First-principles data

PBEsol gives the (110) face of Ba3ZnP2S [P4/mmm] (6.6 Å film) a VBM depth below vacuum of 2.82 eV.

GLLB-SC gives a sheet of InGaSe2 [R3m] (4 layers) a calculated minimum direct band gap of 1.207 eV.

PET-OMat-S (machine-learned potential) gives the (10-10) face of YSc2N3 [P-3m1] (5.6 Å film) a surface energy γ of 2.65 J m⁻².

MACE-MPA-0 (machine-learned potential) gives ScZnAlO4 [R3m] (remark: without LO-TO splitting) an ω_max(Γ) of 665 cm-1.

PBE predicts that the (100) face of In2Ga3As5 [Imm2] (8.4 Å film) has a VBM depth below vacuum of 4.94 eV.

LDA predicts that the (010) face of Li2CuO2 [Immm] (7.2 Å film) has a calculated Eg of 0.00 eV.

PBE+D3 gives the (11-20) face of Zn5S3Se2 [R3m] (5.8 Å film) (remark: doubtful: it includes the strain energy of another functional's geometry) a surface energy γ of 0.70 J m⁻².

PBEsol gives Bi4Se4IBr3 [Pm] a harmonic average of the effective mass of holes over crystal directions of 0.723 m_0.

PBE gives the (10-10) face of HfZr [R-3m] (4.6 Å film) an electronic DOS in a window of about ±0.2 eV centered on the Fermi energy of 1.842 states/eV per atom.

r²SCAN gives the (10-10) surface of SrCaMg4 [P63mc] (11.0 Å film) a workfunction of 2.98 eV.

PBE predicts that the (001) face of NaCl-type LiH (22.1 Å film) has a surface energy γ of 0.32 J m⁻².

LDA predicts that the (110) face of MoRuSi [F-43m] (4.1 Å film) has an electronic DOS in a window of about ±0.2 eV centered on the Fermi energy of 0.944 states/eV per atom.

PBE gives the (001) face of orthorhombic MnP [Pnma] (5.8 Å film) an average nearest-neighbor distance of 2.283 Å, a z_max − z_min of the slab's atomic positions of 5.171 Å and a separation of the closest pair of atoms of 2.249 Å.

r²SCAN predicts that the (010) face of Ge5Si [Imm2] (18.2 Å film, hydrogen-capped) has a surface formation energy with respect to the bulk and H2 molecules of 0.345 J m⁻².

SCAN gives neutral Ti on the Mo site in TiMoC2 [R-3m] (28-atom cell) an electronic DOS in a window of about ±0.4 eV centered on the Fermi energy of 0.338 states/eV per atom.

r²SCAN predicts that a neutral P vacancy (next to 1 Al and 3 Ga) in Al2InGa3N3P3 [P31m] (36-atom cell, from the pure elements) has a formation energy of 1.72 eV.

PBE predicts that L12 Pd3Pt has a density of 13.93 g/cm^3, an average nearest-neighbor distance of 2.788 Å, a length of lattice vector a of 3.943 Å, a mean Pd–neighbor distance (12 nearest neighbors) of 2.788 Å and a mean Pt–neighbor distance (12 nearest neighbors) of 2.788 Å.

PBE predicts that NbMoS4 [P-6m2] (under +3% of biaxial strain in the (0001) plane) (remark: doubtful) has an electronic DOS in a window of about ±0.4 eV centered on the Fermi energy of 0.373 states/eV per atom.

MACE-MPA-0 (machine-learned potential) gives Bi on the Se site in Sn2S3Se [P2/m] (1 in 4) (remark: doubtful: it includes the strain energy of another functional's geometry) a substitutional energy of 1.53 eV.

LDA gives a neutral O vacancy (next to 1 Mg and 3 Zn) in MgZnO2 [Ima2] (32-atom cell, from the pure elements) (remark: doubtful: it includes the strain energy of another functional's geometry) a formation energy of 4.74 eV.

PBE+D3(BJ) predicts that a neutral interstitial H atom in In3GaSe4 [P3m1] (32-atom cell, from the pure elements) (remark: doubtful) has a formation energy of 1.35 eV.

rev-vdW-DF2 predicts that Si6Ge3CSn2 [Cm] has a mean atomic volume of 21.7 Å3/atom.

LDA predicts that MnRuAs [P-62m] has an electronic DOS in a window of about ±0.4 eV centered on the Fermi energy of 0.648 states/eV per atom, a spin polarisation in the vicinity of the Fermi level of -24.84 % and a maximum site-projected spin moment of 3.637 μ_B.

optB88-vdW predicts that Al on the W site (next to 3 S and 3 Se) in NbW2S4Se2 [Cm] (16.7% Al) (remark: doubtful: the average over energy may be far from the value at the Fermi level itself, and can even change the other way) has an electronic DOS in a window of about ±0.4 eV centered on the Fermi energy of 0.344 states/eV per atom.